monoclinic Al<sub>2</sub>ZnSe<sub>2</sub>S<sub>2</sub> (space group C2) | r2SCAN meta-GGA | valence-band separation E<sub>v1</sub> − E<sub>v2</sub> 0.32 eV
trigonal RuKAsO<sub>6</sub> (space group P312) | r2SCAN meta-GGA | valence-band separation E<sub>v1</sub> − E<sub>v2</sub> 1.48 eV
monoclinic Hg<sub>4</sub>SiSe<sub>6</sub> (space group Cc) | r2SCAN+rVV10 | valence-band separation E<sub>v1</sub> − E<sub>v2</sub> 0.00 eV
Tl3ErBi2Se6 (space group C2/m) | r2SCAN+rVV10 | valence-band separation E<sub>v1</sub> − E<sub>v2</sub> 0.77 eV
MgCd2As2 (space group P-3m1) | r2SCAN meta-GGA | valence-band separation E<sub>v1</sub> − E<sub>v2</sub> 0.00 eV
monoclinic CeK<sub>2</sub>Si<sub>6</sub>O<sub>15</sub> (space group C2/c) | r2SCAN meta-GGA | valence-band separation E<sub>v1</sub> − E<sub>v2</sub> 0.00 eV
hexagonal Na<sub>2</sub>O<sub>2</sub> (disodium peroxide) (space group P-62m) | r2SCAN meta-GGA | valence-band separation E<sub>v1</sub> − E<sub>v2</sub> 0.00 eV
hexagonal BaO (baria) (space group P6<sub>3</sub>/mmc) | r2SCAN+rVV10 | valence-band separation E<sub>v1</sub> − E<sub>v2</sub> 0.18 eV
tetragonal Cu<sub>2</sub>BaGeS<sub>4</sub> (space group I-42m) | r2SCAN meta-GGA | valence-band separation E<sub>v1</sub> − E<sub>v2</sub> 0.69 eV
rhombohedral Na<sub>3</sub>TeO<sub>3</sub>F<sub>3</sub> (space group R3) | r2SCAN meta-GGA | valence-band separation E<sub>v1</sub> − E<sub>v2</sub> 0.00 eV
tetragonal YSbO<sub>4</sub> (space group I4<sub>1</sub>/a) | r2SCAN meta-GGA | valence-band separation E<sub>v1</sub> − E<sub>v2</sub> 0.00 eV
rhombohedral Sc<sub>2</sub>Te<sub>3</sub> (scandium sesquitelluride) (space group R-3m) | r2SCAN+rVV10 | valence-band separation E<sub>v1</sub> − E<sub>v2</sub> 0.00 eV
monoclinic TmSO<sub>5</sub>H (space group P2<sub>1</sub>/c) | r2SCAN meta-GGA | valence-band separation E<sub>v1</sub> − E<sub>v2</sub> 0.00 eV
trigonal RbScS<sub>2</sub>O<sub>8</sub> (space group P-3m1) | r2SCAN meta-GGA | valence-band separation E<sub>v1</sub> − E<sub>v2</sub> 0.00 eV
tetragonal ordered Ga<sub>0.5</sub>Al<sub>0.5</sub>Sb (space group I-42d) | r2SCAN+rVV10 | valence-band separation E<sub>v1</sub> − E<sub>v2</sub> 0.00 eV
triclinic CaMoO<sub>6</sub>Se (space group P-1) | r2SCAN meta-GGA | valence-band separation E<sub>v1</sub> − E<sub>v2</sub> 0.01 eV
monoclinic MgAg<sub>2</sub>SiSe<sub>3</sub>S (space group Cm) | r2SCAN meta-GGA | valence-band separation E<sub>v1</sub> − E<sub>v2</sub> 0.09 eV
triclinic C<sub>14</sub>H<sub>15</sub>FO<sub>3</sub>S (space group P-1) | r2SCAN+rVV10 | valence-band separation E<sub>v1</sub> − E<sub>v2</sub> 0.01 eV
orthorhombic NaAgC<sub>5</sub>O<sub>5</sub>·2H<sub>2</sub>O (space group Pbcm) | r2SCAN+rVV10 | valence-band separation E<sub>v1</sub> − E<sub>v2</sub> 0.03 eV
monoclinic Bi<sub>2</sub>KCs<sub>3</sub>O<sub>5</sub> (space group Cm) | r2SCAN+rVV10 | valence-band separation E<sub>v1</sub> − E<sub>v2</sub> 0.10 eV
monoclinic Tb<sub>3</sub>NdS<sub>6</sub> (space group P2<sub>1</sub>/m) | r2SCAN meta-GGA | valence-band separation E<sub>v1</sub> − E<sub>v2</sub> 0.34 eV
BaSr(CO3)2 (space group C2/c) | r2SCAN meta-GGA | valence-band separation E<sub>v1</sub> − E<sub>v2</sub> 0.30 eV
orthorhombic MgCaBaSbAs (space group Cmc2<sub>1</sub>) | r2SCAN+rVV10 | valence-band separation E<sub>v1</sub> − E<sub>v2</sub> 0.10 eV
tetragonal GaIn<sub>2</sub>F<sub>5</sub> (space group P4/mmm) | r2SCAN meta-GGA | valence-band separation E<sub>v1</sub> − E<sub>v2</sub> 0.56 eV